First-principles data

Mo<sub>3</sub>V<sub>3</sub>Si<sub>2</sub> (No. 155), (10-10) facet, slab thickness = 5.8 Å | r²SCAN | surface formation energy: 2.95 J m-2
SnMn<sub>3</sub> (No. 194), (10-10) facet, slab thickness = 9.3 Å | HSE | theoretical band-gap energy: 0.00 eV
CdBe<sub>4</sub>Te<sub>5</sub> (No. 119), (100) facet, slab thickness = 4.1 Å | r²SCAN | conduction band minimum below the vacuum level: 2.75 eV
In5As3S3 (Pm), neutral In vacancy (next to 3 As and 1 S), 33-atom cell | LDA (remark: doubtful: the moment doesn't fit the electron count, so bands are partly filled on this k-mesh) | net magnetic moment of the simulation cell (spin only): 0.556 μB | highest spin moment of any atom: 0.131 μB
La3MnAlS7 (P63), Ga substituting for Mn, 1 in 4 | PBEsol+DMFT (remark: not the ground state) | highest long-lived on-site d-electron moment in the paramagnetic (PM) phase: 4.684 μB | maximum equal-time d-shell moment: 4.719 μB
D019 Ti3Sn (P63/mmc), (0001) surface, 9.4 Å film | GGA-PBEsol | vacuum work function: 4.40 eV
rhombohedral perovskite GaLaO<sub>3</sub>, barium replacing lanthanum, site fraction 1/8 | r²SCAN | ΔE<sub>sub</sub>: 4.32 eV
FeTa (No. 221) | SCAN+rVV10 | net magnetic moment μ: 0.50 μB per atom
In<sub>2</sub>AgNi<sub>2</sub> (No. 164), (11-20) facet, slab thickness = 8.6 Å | r2SCAN+rVV10 (remark: doubtful: it includes the strain energy of another functional's geometry) | surface formation energy: 1.32 J m-2
Rb4RhO4 (C2/m) | TASK (remark: doubtful) | harmonic mean of the directional hole effective masses: 7.429 m_0
Ga5BAs6 (Cm), neutral Li interstitial, 72-atom cell, from the pure elements | HSE (remark: doubtful: it includes the strain energy of another functional's geometry) | defect formation enthalpy ΔH<sub>f</sub>: 0.32 eV
ordered SnS<sub>0.5</sub>Se<sub>1.5</sub> (No. 10) | rev-vdW-DF2 | harmonic mean of the directional hole effective masses: 0.702 m_0
Ni3Cu (C2/m) | GGA-PBEsol | density of states N(E) averaged over approximately E<sub>F</sub> ± 0.4 eV: 1.280 states/eV per atom | spin polarisation near the Fermi level: -56.24 % | highest spin moment of any atom: 0.666 μB
Al<sub>2</sub>Sc<sub>6</sub>CO (No. 225), zinc replacing aluminum, site fraction 1/8 | r2SCAN+D3(BJ)+SOC | ΔE<sub>sub</sub>: 0.38 eV
Cd<sub>2</sub>Zr<sub>4</sub>O (No. 2) | LDA (VWN) | theoretical band-gap energy: 0.00 eV
Ti4NbCN4 (I4/mmm), (110) surface, 8.5 Å film | GGA-PBEsol | density of states N(E) averaged over approximately E<sub>F</sub> ± 0.2 eV: 0.459 states/eV per atom